{"formula": "Mg₂OSc₆", "sg": "Fm-3m, No. 225", "xc": "BEEF-vdW", "remark": "without LO-TO splitting", "highest phonon wavenumber at q = 0 (without LO–TO splitting) [cm⁻¹]": 339}